Calculations on Ca2O6RuTi (P21/c, No. 14) with DFT (r2SCAN) yield a formation enthalpy of -2.76 eV/atom. Calculations on BNb2Sn (P63/mmc, No. 194) with r2SCAN+rVV10 yield a shear modulus G of 84 GPa and a Young modulus of 215 GPa. With r2SCAN+rVV10, we obtain for Cu2Sb2Sr (P4/nmm, No. 129) a magnetization M of 0.00 Bohr magnetons per atom. With DFT (r2SCAN), we obtain for Sc4CoNi2 (R-3m) a ratio of the two largest principal plasma energies (smaller/larger) of 0.98, a flat-surface solar absorptance of 47 %, a visible light transmittance of a film 200 nm thick of 0.00 %, a plasmonic figure of merit −ε′/ε″ at 555 nm of 0.00, a R(555 nm) of 42 % and an absolute reflectance anisotropy between polarizations at 555 nm of 2 points. Calculations on Lu2PdSi3 (Pmm2) with Meep, on r2SCAN yield an extinction ratio of the wire-grid polariser at a wavelength of 248 nm of 28.6 dB and a wire grid polarizer transmission (248 nm) of 47 %. Calculations on Al4C2SSe (I-4, No. 82) with DFT (r2SCAN) yield a formation enthalpy of -0.64 eV/atom. Calculations on Ir2La5O12 (C2/m, No. 12) with DFT (r2SCAN) yield a magnetization M of 0.00 Bohr magnetons per atom. Calculations on In3O4 (Fd-3m, No. 227) with hybrid DFT (HSE06) yield a mean atomic volume of 14.1 Å^3/atom.